Computed values

| Formula | Space group | Case | Functional | Remark | Result | observed |
|---|---|---|---|---|---|---|
| (101) Zn₂La₃ surface | I4/mmm | film 7.3 angstroms in thickness | HISS | doubtful: it includes the strain energy of another functional's geometry | surface energy 0.95 J/m² | - |
| AuAgPd₂V₂ | C2 | - | r²SCAN | doubtful: it includes the strain energy of another functional's geometry | energy of mixing from VPdAu and VPdAg in the C2/c structure -77.27 meV/atom | - |
| NbCaSr₂O₆ | P2₁/c | neutral oxygen vacancy defect (Vac_O) (site 1 of 3), vs. pure elements, 40 atoms/cell | GGA-PBEsol | - | defect formation energy -0.54 eV | - |
| Bi₂ScLaO₆ | R3 | silicon-on-bismuth substitution (Si_Bi) (site 2 of 2), 1 of 6 replaced | SCAN+rVV10 | doubtful: the cells may differ in a second way, such as a distortion that only some of them made, so their differences needn't come from the stated change | calculated widest gap near the Fermi level 1.394 eV; calculated gap between filled and empty levels 0.000 eV | - |
| AuPdSrSi₂ | I4̄m2 | - | r²SCAN | - | lattice constant a 4.375 Å; lattice constant c 9.980 Å | - |
| TiS₂ | I4/m | - | r²SCAN | - | calculated widest gap near the Fermi level 0.522 eV; calculated gap between filled and empty levels 0.522 eV | TiS2 (C6 (CdI2 type), P-3m1): optical gap = 0.7 eV (298 K, near-stoichiometric, slightly Ti-rich) |
| La₄Ba₃O₉ | R3 | - | WC | doubtful: it includes the strain energy of another functional's geometry | energy of formation -3.21 eV per atom | - |
| Ti₄MgO₈ | F4̄3m | - | r²SCAN | - | density of states within about 0.4 eV of the Fermi level 0.357 states/eV per atom | - |